Computed values

Calculations on monoclinic Ga2S3 (space group Cc) with r²SCAN yield a vibrational Helmholtz free energy at 50 K of 42 meV atom⁻¹, a vibrational Helmholtz free energy at 100 K of 39 meV atom⁻¹, a vibrational Helmholtz free energy at 200 K of 24 meV atom⁻¹, a vibrational Helmholtz free energy at 298 K of 0.0 meV atom⁻¹, a vibrational Helmholtz free energy at 600 K of -116 meV atom⁻¹ and a vibrational Helmholtz free energy at 1000 K of -328 meV atom⁻¹.
Calculations on AuScSnTe3 (space group P2_1/m, #11) with r2SCAN with spin–orbit coupling (remark: The undoped crystal's own electrons and holes change the coefficient by 10 μV/K or more up to 10¹⁹ per cm³ at 600 K and up to 10²⁰ at 900 K, and the second set's often at heavier doping and lower temperature too. Those values hang on the gap, and on giving electrons and holes the same relaxation time. r2SCAN usually makes a gap too narrow. HSE06 gives these bands a gap of 0.54 eV) yield a thermopower S (undoped, best-conducting direction, 300 K) of -95 uV/K, a thermopower S (undoped, best-conducting direction, 600 K) of 188 uV/K, a thermopower S (undoped, best-conducting direction, 900 K) of 165 uV/K, an intrinsic Seebeck coefficient along the second most conductive axis at 300 K of 186 uV/K, an intrinsic Seebeck coefficient along the second most conductive axis at 600 K of -74 uV/K and an intrinsic Seebeck coefficient along the second most conductive axis at 900 K of -68 uV/K.